{"formula": "Sr₂Mg₁₆In", "sg": "R3m", "xc": "r2SCAN meta-GGA", "density [g/cm³]": 2.32, "energy above competing phases [meV/atom]": 12, "cohesive energy [eV/atom]": 1.84, "states at Fermi level [per eV per atom]": 0.42}
{"formula": "Ti2PdCu2", "sg": "P4/nmm", "xc": "r2SCAN meta-GGA", "density [g/cm³]": 7.71, "energy above competing phases [meV/atom]": 14, "cohesive energy [eV/atom]": 4.57, "states at Fermi level [per eV per atom]": 0.41}
{"formula": "W2GaC", "sg": "P63/mmc", "xc": "r2SCAN meta-GGA", "density [g/cm³]": 14.09, "energy above competing phases [meV/atom]": 225, "cohesive energy [eV/atom]": 6.49, "states at Fermi level [per eV per atom]": 0.49}
{"formula": "B11 ZrAg", "sg": "P4/nmm", "xc": "r2SCAN meta-GGA", "density [g/cm³]": 8.26, "energy above competing phases [meV/atom]": -27, "cohesive energy [eV/atom]": 4.40, "states at Fermi level [per eV per atom]": 0.55}
{"formula": "Nb3Co2Si", "sg": "Fd-3m", "xc": "r2SCAN meta-GGA", "density [g/cm³]": 8.16, "energy above competing phases [meV/atom]": 64, "cohesive energy [eV/atom]": 5.91, "states at Fermi level [per eV per atom]": 0.75}
{"formula": "ZnHf₆N₃", "sg": "P2₁/m", "xc": "r2SCAN meta-GGA", "density [g/cm³]": 12.84, "energy above competing phases [meV/atom]": 93, "cohesive energy [eV/atom]": 6.60, "states at Fermi level [per eV per atom]": 0.44}
{"formula": "wurtzite-derived BeSiN₂", "experimental value": "density = 3.24 g/cm³ (298 K, X-ray)", "xc": "r2SCAN meta-GGA", "density [g/cm³]": 3.24, "energy above competing phases [meV/atom]": -143, "cohesive energy [eV/atom]": 5.91}
{"formula": "Sc₂₄Ge₈CN₁₆", "sg": "P6̄m2", "case": "ISPIN = 1", "xc": "r2SCAN meta-GGA", "density [g/cm³]": 4.64, "cohesive energy [eV/atom]": 5.96, "states at Fermi level [per eV per atom]": 0.215}